Computed values

compound, symmetry, case, theory, remark, result
a-In-Ga-O (cation ratio In:Ga = 1:5), -, "Ga atom (bonded to 4 O; 3.73 Å from the defect) at an O vacancy (charge 0; the missing O was bonded to 3 Ga; nearest metals Ga at 1.5 Å, Ga at 1.6 Å, Ga at 2.3 Å, In at 3.5 Å and Ga at 3.7 Å)", LAK on r2SCAN geometries, such values missed their lab check; a learned potential made the glass, C_Q(⁷¹Ga) -18.2 MHz
amorphous Ga2O3, -, "O atom (bonded to 3 Ga; 2.77 Å from the defect) at an O vacancy (charge +2; the missing O was bonded to 3 Ga; nearest metals Ga at 2.0 Å, Ga at 2.2 Å, Ga at 2.6 Å, Ga at 3.1 Å and Ga at 3.4 Å)", LAK on r2SCAN geometries, such values missed their lab check; a learned potential made the glass, C_Q(¹⁷O) 6.30 MHz
theta-aluminium oxide, -, "molybdenum interstitial defect (Mo_i), most stable configuration on the diffusion path", PBEsol, a rival form or path lies close; the supercell may bias an open shell's anisotropy; not checked against measurements, "algebraically smallest eigenvalue of Pij, the elastic dipole tensor, in the +2 charge state with EF at the valence-band edge (positive if the crystal expands) -2.9 eV; intermediate principal value of the force dipole tensor (elastic dipole, positive for dilation of the crystal) in the +2 charge state, EF at the valence band top 14.2 eV; highest elastic dipole principal value for the defect with charge +2, Fermi level at the top of the valence band (expansion positive) 43.9 eV"
GaN (P63mc) with Zr on 6.25% of the Ga sites (2.7×10²¹ cm⁻³), -, "periodic array of neutral dopants, at the undoped r2SCAN lattice, no spin-orbit coupling", TASK on r2SCAN geometries, "not checked against measurements; dopant states pin the Fermi level, so the carrier count is an estimate", electron–dopant scattering potential (rms matrix element × cell volume) for states 0.61 Å⁻¹ apart and 1.21 eV from the band edge 26 eV Å³
β-Si3N4, P63/m, "Ti on Si's site next to a vacancy of N, charge +3, on the N site with 3 Si at 1.73 Å", r²SCAN, such values missed their lab check, "N 1s initial-state CLS (binding-energy scale, perfect-crystal reference) of one atom at a distance of 4.3 Å from the defect centre 2.19 eV"
fluorinated (-111) surface of monoclinic HfO2 with 18.3 F atoms per nm², -, "surface F atom (bonded to Hf, and to In of the adsorbate; 0.1 Å above the adsorbate-free surface's top heavy atom) beside intact adsorbed InMe3, adsorption density 0.76 nm⁻²", r2SCAN+rVV10, "the surface is metastable, as it has a lower form; partly dissociated, with a bond stretched by over 18%; at best metastable, as a reacted form is lower; a bond of the surface opens", d_F-Hf 2.00 angstrom; interatomic distance of the F-In bond (substrate to adsorbate) 2.27 angstrom
diamond cubic Si, Fd-3m, "Sn on Si's site next to interstitial Cr, charge +1, spin 5/2, about C2v symmetry, nucleus: Si with 4 Si at 2.33 to 2.35 Å, 4.8 Å from the atom with the most spin, mean of 2 alike", r2SCAN on HSE06 geometries, -, ∫(ρ↑ − ρ↓) dV over the atom's Voronoi cell 0.009 electrons
single Co atom adsorbed on the Mo(110) surface at a biaxial tensile strain of 1.5%, -, -, transition-state theory on r2SCAN+rVV10, not checked against measurements; functionals disagree on its spin, per-path rate constant for hopping in the lowest-barrier direction at 25 °C 390000 s⁻¹; per-path rate constant for hopping in the lowest-barrier direction at 100 °C 9.2e+06 s⁻¹; per-path rate constant for hopping in the lowest-barrier direction at 250 °C 3.4e+08 s⁻¹; per-path rate constant for hopping in the lowest-barrier direction at 400 °C 2.5e+09 s⁻¹